| formula | symmetry | case | method | remark | result |
|---|---|---|---|---|---|
| ZnCdGa4Se8 | C2, no. 5 | - | PBEsol | doubtful | reciprocal of the direction-averaged inverse hole effective mass 0.636 mₑ |
| GaIn6P7 | R3m, no. 160 | - | r2SCAN | - | reciprocal of the direction-averaged inverse hole effective mass 0.187 mₑ |
| K2MgHfO4 | C2/m, no. 12 | - | PBEsol | doubtful | reciprocal of the direction-averaged inverse hole effective mass 2.012 mₑ |
| AlBN2 | Pmc21, no. 26 | +1% uniaxial strain parallel to [100] | LDA | doubtful | reciprocal of the direction-averaged inverse hole effective mass 0.984 mₑ |
| NaLi3H8N4 | C2, no. 5 | at p = 4.5 GPa | PBE | - | reciprocal of the direction-averaged inverse hole effective mass 3.384 mₑ |
| GeSb2S2Te2 | - | sheet, -0.8% biaxial strain in its plane | rVV10 | - | reciprocal of the direction-averaged inverse hole effective mass 2.221 mₑ; E_strained − E_unstrained 0.978 meV atom⁻¹; mean normal membrane stress (tension positive) -0.951 N/m |
| CuGaPCl | I212121, no. 24 | - | GLLB-SC | - | reciprocal of the direction-averaged inverse hole effective mass 0.553 mₑ |
| Ba2LaNbO6 | C2/m, no. 12 | -1% equibiaxial strain in (001) | PBEsol | doubtful | reciprocal of the direction-averaged inverse hole effective mass 3.506 mₑ |
| TiSn3S5Se3 | P3m1, no. 156 | - | PBE+D3(BJ) | doubtful: the gap is so narrow that the bands may be inverted | reciprocal of the direction-averaged inverse hole effective mass 0.182 mₑ |
| Rb2Te | P63/mmc | at 3 GPa | SCAN | - | reciprocal of the direction-averaged inverse hole effective mass 0.440 mₑ |
| Mg3Zn2O5 | R-3m, no. 166 | -3% equibiaxial strain in (0001) | r2SCAN | - | reciprocal of the direction-averaged inverse hole effective mass 1.188 mₑ |
| YSc3In2N6 | Cm, no. 8 | -2.25% uniaxial strain parallel to [100] | PBE | doubtful | reciprocal of the direction-averaged inverse hole effective mass 0.695 mₑ |
| LaYAl2O6 | R32, no. 155 | +1.2% equibiaxial strain in (0001) | PBEsol | - | reciprocal of the direction-averaged inverse hole effective mass 0.959 mₑ; E_strained − E_unstrained 4.034 meV atom⁻¹; ⟨σ∥⟩ (tension positive) 5.378 GPa |
| MgZnHgTe3 | Imm2, no. 44 | +2% equibiaxial strain in (001) | r2SCAN | - | reciprocal of the direction-averaged inverse hole effective mass 0.245 mₑ; E_strained − E_unstrained 3.674 meV atom⁻¹; ⟨σ∥⟩ (tension positive) 0.876 GPa |
| Zr3SiO8 | P-43m, no. 215 | uniaxial [110] strain of +3.6%, laterally clamped | r2SCAN | doubtful | reciprocal of the direction-averaged inverse hole effective mass 2.944 mₑ |
| In3AlB2N6 | P31m | - | PBE | - | reciprocal of the direction-averaged inverse hole effective mass 0.342 mₑ |